Calculated properties

MoNi3 [Pmmn]; r2SCAN; magnetic moment per atom: 0.00 μ_B/atom